Crystal & Symmetry & System & Method & Remark & Formation energy [eV/atom] \\
\hline
Hf$_{2}$Ni$_{8}$AgHg & #115 & superlattice with 1/1 periodicity & mBEEF & doubtful: it includes the strain energy of another functional's geometry & -0.33 \\
Fe4Pt6CoNi & P4/mmm & 1 + 1 superlattice & AM05 & doubtful: it includes the strain energy of another functional's geometry & -0.15 \\
MoCoNi2 & P4/mmm & - & RPA@PBEsol & doubtful: it includes the strain energy of another functional's geometry & 0.11 \\
NbMoAs$_{2}$ & #5 & superlattice with 3/3 periodicity & r²SCAN & - & -0.51 \\
CuInBr$_{4}$ & #82 & - & GGA-PBEsol & - & -0.76 \\
Hf$_{2}$ZnN & #166 & - & GGA-PBEsol & - & -1.09 \\
Sc$_{2}$BiSb & #156 & superlattice with 2/2 periodicity & rVV10 & doubtful: it includes the strain energy of another functional's geometry & -0.79 \\
AgIn$_{3}$SbAsSe$_{2}$ & #25 & superlattice with 3/3 periodicity & SOGGA & - & -0.18 \\
Mg2HgAs2 & P3m1 & - & LDA & doubtful: it includes the strain energy of another functional's geometry & -0.37 \\
MgCd2Al & Cmcm & - & SG4 & doubtful: it includes the strain energy of another functional's geometry & 0.02 \\
U$_{2}$BiSbTe$_{2}$ & #115 & superlattice with 1/1 periodicity & MACE-MPA-0 (machine-learned potential) & - & -0.48 \\
Mg2Y3Zn & P-3m1 & - & SevenNet-l3i5 (machine-learned potential) & - & -0.18 \\